DFT results

With r²SCAN, we obtain for Th3P4-type Nd3S4(100) (terminated by half a plane of Nd over 2 S) an isotropic part of the surface stress tensor (positive for tension) of 0.9 N/m.
Calculations on SnB2S4(100) (P21/c, #14) (terminated by S over Sn) with r²SCAN yield an isotropic part of the surface stress tensor (positive for tension) of 0.3 N/m.
With r²SCAN, we obtain for CuMg2AlSe4(101) (I-42m, #121) (terminated by half a plane of Cu over Se) an isotropic part of the surface stress tensor (positive for tension) of -0.1 N/m.
Calculations on DyCuSi(10-12) (P63/mmc, #194) (terminated by CuSi over 2 Dy) with r²SCAN yield an isotropic part of the surface stress tensor (positive for tension) of 1.6 N/m.
With r²SCAN, we obtain for Zr3Rh7Si4(001) (C2/m, #12) (terminated by half a plane of Zr over Rh) an isotropic part of the surface stress tensor (positive for tension) of 0.3 N/m.
Calculations on the (40-1) surface of FeCr2S4 (C2/m) (ending in S over Cr) with r²SCAN yield an isotropic part of the surface stress tensor (positive for tension) of 1.5 N/m.
Calculations on the (101) surface of BaMgGe (P4/nmm) (ending in Ba over Mg) with r²SCAN yield an isotropic part of the surface stress tensor (positive for tension) of 1.1 N/m.
Calculations on the (100) surface of Sn2IF3 (Cmcm) (ending in Sn2IF3 over Sn2IF3) with r²SCAN yield an isotropic part of the surface stress tensor (positive for tension) of -0.3 N/m.
With r²SCAN, we obtain for CaAu3Al7(10-11) (R-3c, #167) (terminated by half a plane of AuAl over Al) an isotropic part of the surface stress tensor (positive for tension) of -0.2 N/m.
Calculations on KTe3O6F(10-11) (R-3, #148) (terminated by O over Te2O2F) with r²SCAN yield an isotropic part of the surface stress tensor (positive for tension) of -0.2 N/m.
With r²SCAN, we obtain for cubic perovskite SrNbO3(210) (terminated by half a plane of SrO over NbO2) an isotropic part of the surface stress tensor (positive for tension) of 1.9 N/m.
Calculations on triclinic CoV2O6(010) (terminated by 3 O over V) with r2SCAN+U yield an isotropic part of the surface stress tensor (positive for tension) of -0.4 N/m.
With r²SCAN, we obtain for the (111) surface of Y3GaN (Pm-3m) (ending in half a plane of N over Y3Ga) an isotropic part of the surface stress tensor (positive for tension) of 0.6 N/m.
With r2SCAN+rVV10, we obtain for Sn4As3(10-11) (R-3m, #166) (terminated by As over Sn, Sn, As and Sn) an isotropic part of the surface stress tensor (positive for tension) of 0.5 N/m.
Calculations on MnInGaF6(2-1-14) (P312, #149) (terminated by 2 F (out of MnInGaF4) over F, MnInGaF2 (out of MnInGaF4) and F) with r2SCAN+U yield an isotropic part of the surface stress tensor (positive for tension) of 0.3 N/m.
With r2SCAN+rVV10, we obtain for the (11-1) surface of GaS2 (P-1) (ending in S over Ga) an isotropic part of the surface stress tensor (positive for tension) of 0.4 N/m.
With r²SCAN, we obtain for HfZr5C6(10-1) (C2/m, #12) (terminated by HfZr5C6 over HfZr5C6) an isotropic part of the surface stress tensor (positive for tension) of 2.9 N/m.
With r2SCAN+rVV10, we obtain for BiInS2(0001) (R-3m, #166) (terminated by half a plane of Bi over S) an isotropic part of the surface stress tensor (positive for tension) of -0.5 N/m.
With r²SCAN, we obtain for Hf2N(010) (Pnnm, #58) (terminated by half a plane of N over Hf) an isotropic part of the surface stress tensor (positive for tension) of 0.7 N/m.
Calculations on the (110) surface of SrCuSn2 (Cmcm) (ending in Sr over Sn) with r²SCAN yield an isotropic part of the surface stress tensor (positive for tension) of 0.9 N/m.
With r²SCAN, we obtain for pentlandite-type Co8RuS8(110) (terminated by half a plane of Co4S4 over Co4RuS4 and Co4S4) an isotropic part of the surface stress tensor (positive for tension) of -0.4 N/m.
Calculations on the (01-15) surface of Fe3Ga2 (R-3m) (ending in Fe3Ga2 over Fe3Ga2) with r²SCAN yield an isotropic part of the surface stress tensor (positive for tension) of 2.4 N/m.
Calculations on the (10-10) surface of TiW2AlC2 (P63/mmc) (ending in 0.5 Al (out of TiAl) over W (out of WC), C (out of WC), TiAl0.5 (out of TiAl) and WC) with r²SCAN yield an isotropic part of the surface stress tensor (positive for tension) of 1.6 N/m.
Calculations on Co2Al9(111) (P21/c, #14) (terminated by Al over Al and 2 Al) with r²SCAN yield an isotropic part of the surface stress tensor (positive for tension) of 1.2 N/m.